{"formula": "ordered Fe₅Sn₀.₅Si₀.₅", "sg": "C2/m", "xc": "SevenNet-l3i5 (machine-learned potential)", "lowest optical phonon at the zone centre (negative if imaginary) [cm⁻¹]": -36.73}
{"formula": "LiAgPb₂S₃", "sg": "Cm", "xc": "PET-MAD-S 1.6 (machine-learned potential)", "lowest optical phonon at the zone centre (negative if imaginary) [cm⁻¹]": 38.61}
{"formula": "Hf₄FeZn", "sg": "P4/mmm", "xc": "MACE-MPA-0 (machine-learned potential)", "lowest optical phonon at the zone centre (negative if imaginary) [cm⁻¹]": 50.62}
{"formula": "TiTaCo₃Cu", "sg": "R3m", "xc": "PET-OMat-S (machine-learned potential)", "lowest optical phonon at the zone centre (negative if imaginary) [cm⁻¹]": -45.42}
{"formula": "Ta₆VCrMn₈", "sg": "I4/mmm", "xc": "PBEsol", "lowest optical phonon at the zone centre (negative if imaginary) [cm⁻¹]": 63.93}
{"formula": "Mn₆FeGaC₂", "sg": "Fm-3m", "xc": "MACE-MPA-0 (machine-learned potential)", "lowest optical phonon at the zone centre (negative if imaginary) [cm⁻¹]": -50.29}
{"formula": "NbS₂", "sg": "I4₁/a", "xc": "r2SCAN", "lowest optical phonon at the zone centre (negative if imaginary) [cm⁻¹]": 53.89}
{"formula": "Al₃PAs₂", "sg": "I-4m2", "case": "same cell size and shape as Ga₃PAs₂", "xc": "r2SCAN", "lowest optical phonon at the zone centre (negative if imaginary) [cm⁻¹]": 100.5}
{"formula": "Sr₂UZnO₆", "sg": "Fm-3m", "xc": "r2SCAN", "lowest optical phonon at the zone centre (negative if imaginary) [cm⁻¹]": -172.3}
{"formula": "Ga₄AlP₃As₂", "sg": "Imm2", "xc": "PET-OMAD-S (machine-learned potential)", "lowest optical phonon at the zone centre (negative if imaginary) [cm⁻¹]": 64.29}
{"formula": "alamosite (PbSiO₃)", "measured": "refractive index 1.947 (alamosite, at 589 nm, least principal value)", "xc": "PBEsol", "lowest optical phonon at the zone centre (negative if imaginary) [cm⁻¹]": 24.82, "mean electronic relative permittivity": 3.976, "long-wavelength refractive index (mean over directions)": 1.994}
{"formula": "Ta₂SC", "sg": "P6₃/mmc", "xc": "PET-MAD-S 1.6 (machine-learned potential)", "lowest optical phonon at the zone centre (negative if imaginary) [cm⁻¹]": 66.03}
{"formula": "Nb4CdC2As", "sg": "P-6m2", "xc": "PET-OMAD-S (machine-learned potential)", "lowest optical phonon at the zone centre (negative if imaginary) [cm⁻¹]": 63.89}
{"formula": "Sr₂PtH₄", "sg": "I4/mmm", "xc": "SevenNet-l3i5+D3(BJ) (machine-learned potential)", "lowest optical phonon at the zone centre (negative if imaginary) [cm⁻¹]": 79.24}
{"formula": "Cu₃AgCd₂Si₂Se₈", "sg": "C2", "xc": "PET-OMAD-S (machine-learned potential)", "lowest optical phonon at the zone centre (negative if imaginary) [cm⁻¹]": 32.16}
{"formula": "Cd₂ZnS₂Se", "sg": "P3m1", "case": "at a pressure of 6 GPa", "xc": "PET-MAD-S 1.6 (machine-learned potential)", "lowest optical phonon at the zone centre (negative if imaginary) [cm⁻¹]": 19.65}
{"formula": "TiS", "sg": "P63/mmc", "xc": "HSE06", "lowest optical phonon at the zone centre (negative if imaginary) [cm⁻¹]": 259.7}
{"formula": "Ca₈Ni₃Pb", "sg": "Pm", "xc": "PET-OMat-S (machine-learned potential)", "lowest optical phonon at the zone centre (negative if imaginary) [cm⁻¹]": 21.45}
{"formula": "Ti₂Au₂AlIn", "sg": "P-4m2", "xc": "PBEsol", "lowest optical phonon at the zone centre (negative if imaginary) [cm⁻¹]": 89.68}
{"formula": "Sc₃FeN", "sg": "Pm-3m", "xc": "PBEsol", "lowest optical phonon at the zone centre (negative if imaginary) [cm⁻¹]": 94.76}
{"formula": "C3H5NTe2", "sg": "P-1", "xc": "rVV10", "lowest optical phonon at the zone centre (negative if imaginary) [cm⁻¹]": 32.19}
{"formula": "LaGa₂", "sg": "P6/mmm", "case": "[1-100] axis strained uniaxially by +1%", "xc": "HISS", "lowest optical phonon at the zone centre (negative if imaginary) [cm⁻¹]": 71.97}
{"formula": "AlB₂N₂Sb", "sg": "P3m1", "xc": "PET-MAD-S 1.6 (machine-learned potential)", "lowest optical phonon at the zone centre (negative if imaginary) [cm⁻¹]": 128.7}
{"formula": "CO₂", "sg": "P4₂/mnm", "case": "at a pressure of 1 GPa", "xc": "HSE06+D3", "lowest optical phonon at the zone centre (negative if imaginary) [cm⁻¹]": 101.4}